DFT results

## Ti(C2H5)F3 adsorbed on an aluminum-terminated γ-TiAl(110) slab
rev-vdW-DF2 results
d_min(Ti_ads-Ti_surf): 2.69 Å
d(Ti_ads–Al_surf), shortest: 2.74 Å
d(C_ads–Al_surf), shortest: 2.29 Å
d(F_ads–Al_surf), shortest: 1.85 Å
maximum Ti-C bond length within the adsorbate: 2.60 Å
intramolecular C–C bond length of the adsorbed species: 1.54 Å

## Ti(CH3NCH2)(N(CH3)2) on the Al-terminated Al3Ti(110) surface
rev-vdW-DF2 results
remark: the program warned about an electronic state
d_min(Ti_ads-Ti_surf): 2.59 Å
d(Ti_ads–Al_surf), shortest: 2.71 Å
d(C_ads–Al_surf), shortest: 2.22 Å
d(N_ads–Al_surf), shortest: 1.97 Å
d(Ti–C) in the adsorbate: 2.23 Å
maximum Ti-N bond length within the adsorbate: 2.10 Å

## TiF4 adsorbed on the Ti-precovered Si-terminated C54-TiSi2(111) surface (17.6 Ti/nm²), 1.36 nm² of surface per periodic cell
rev-vdW-DF2 results
remark: the program warned about an electronic state
d_min(Ti_ads-Ti_surf): 2.76 Å
d(F_ads–Ti_surf), shortest: 1.96 Å
maximum Ti-F bond length within the adsorbate: 2.11 Å